Compound; System; Theory; Remark; Result
gaseous TaMe5; name: pentamethyltantalum; PBE0-D3(BJ)//ωB97X-D3(BJ); not checked against measurements; "vertical IP 8.65 eV; adiabatic ionization energy (rearranged cation) 7.51 eV; EA (vertical) 0.11 eV; electron affinity E(optimized neutral) − E(optimized anion) 0.35 eV; anion VDE 0.74 eV"
gaseous Mg(SiH3)2; name: bis(silyl)magnesium; B2GP-PLYP-D3(BJ)//ωB97X-D3(BJ); not checked against measurements; "vertical IP 8.38 eV; IE_ad 7.84 eV; EA (vertical) 0.02 eV; electron affinity E(optimized neutral) − E(optimized anion) 0.72 eV; anion VDE 1.34 eV"
gaseous AlMeEt; name: ethyl(methyl)aluminium; B2GP-PLYP-D3(BJ)//ωB97X-D3(BJ); not checked against measurements; "vertical IP 6.87 eV; EA (vertical) 0.56 eV; electron affinity E(optimized neutral) − E(optimized anion) 0.85 eV; anion VDE 1.07 eV"
gaseous SiH3(NsBu2); name: (di-sec-butylamino)silane (DSBAS); ωB97M-V//ωB97X-D3(BJ); not checked against measurements; "vertical IP 7.98 eV; IE_ad 7.59 eV"
gaseous GeCp2; name: bis(cyclopentadienyl)germanium; ωB97M-V//ωB97X-D3(BJ); not checked against measurements; "vertical IP 8.00 eV; adiabatic ionisation energy (cation relaxes to weakly associated fragments) 7.20 eV; adiabatic EA with rearrangement of the anion 0.13 eV; VDE (rearranged anion) 1.30 eV"
gaseous Se(vinyl)2; name: divinylselenium; PBE0-D3(BJ)//ωB97X-D3(BJ); not checked against measurements; "vertical IP 8.02 eV; IE_ad 7.75 eV"
gaseous MoMeCl2; name: dichloro(methyl)molybdenum; B2GP-PLYP-D3(BJ)//ωB97X-D3(BJ); not checked against measurements; "vertical IP 8.50 eV; IE_ad 8.29 eV; EA (vertical) 1.36 eV; electron affinity E(optimized neutral) − E(optimized anion) 2.05 eV; anion VDE 2.60 eV"
gaseous TeMe(vinyl); name: methyl(vinyl)tellurium; PBE0-D3(BJ)//ωB97X-D3(BJ); not checked against measurements; "vertical IP 7.68 eV; IE_ad 7.61 eV"
gaseous GeF3Cl; name: chlorotrifluorogermane; CCSD(T)//ωB97X-D3(BJ); -; vertical IP 13.45 eV
gaseous WBr6; name: tungsten hexabromide; r2SCAN-D4//ωB97X-D3(BJ); not checked against measurements; "vertical IP 9.40 eV; adiabatic ionization energy (rearranged cation) 9.10 eV; EA (vertical) 3.68 eV; electron affinity E(optimized neutral) − E(optimized anion) 3.90 eV; anion VDE 3.87 eV"
gaseous SnMe; name: methyltin; ωB97M-V//ωB97X-D3(BJ); not checked against measurements; "vertical IP 6.75 eV; IE_ad 6.73 eV; EA (vertical) 0.78 eV; electron affinity E(optimized neutral) − E(optimized anion) 0.82 eV; anion VDE 0.85 eV"
gaseous WO(NMe2)2; name: bis(dimethylamido)oxotungsten; ωB97M-V//ωB97X-D3(BJ); not checked against measurements; "vertical IP 6.51 eV; IE_ad 6.45 eV; electron affinity E(optimized neutral) − E(optimized anion) 0.32 eV; anion VDE 1.08 eV"